formula, case, functional, remark, initial-state O 1s core-level binding energy shift relative to the O average in the defect-free film [eV], initial-state O 1s core-level binding energy shift relative to the same atom in the defect-free structure [eV]
reduced-density amorphous InGaZnO4 (ρ = 4.75 g cm⁻³), "O atom (bonded to 1 In and 2 Ga; 3.21 Å from the defect) at interstitial H (charge +1; as a hydroxyl; nearest metals In at 2.5 Å, In at 2.6 Å, In at 2.7 Å, Zn at 2.9 Å and Ga at 3.2 Å)", DFT-r2SCAN, "not checked against measurements; a learned potential made the glass; without the cell's charged background, about 0.2 eV higher per unit of positive charge; with the core hole its sign may differ", 0.11, 0.04
In-Ga-O in the amorphous phase (In:Ga at. ratio 3:1), "O atom (bonded to 2 In and 1 Ga; 3.35 Å from the defect) at interstitial H (charge -1; as a hydroxyl; nearest metals Ga at 2.4 Å, Ga at 2.5 Å, In at 2.7 Å, Ga at 2.8 Å and In at 3.0 Å)", DFT-r2SCAN, "not checked against measurements; a learned potential made the glass; it may ionize in a larger cell; metals trap two of the electrons, and in HSE06 such forms are almost never as stable as charge +1; includes a lasting rearrangement of the glass; without the cell's charged background, about 0.2 eV higher per unit of positive charge; with the core hole its sign may differ", -0.12, -0.53
a-InGaZnO (In:Ga:Zn = 2:1:1), "O atom (bonded to 2 In and 2 Zn; 2.62 Å from the defect) at an O vacancy holding one H (charge +1; as H on metal; the missing O was bonded to 1 In, 1 Ga and 2 Zn; nearest metals In at 1.9 Å, Zn at 2.0 Å, Zn at 2.1 Å, Ga at 2.2 Å and Ga at 3.6 Å)", DFT-r2SCAN, "not checked against measurements; a learned potential made the glass; without the cell's charged background, about 0.2 eV higher per unit of positive charge; with the core hole its sign may differ", 0.04, -0.05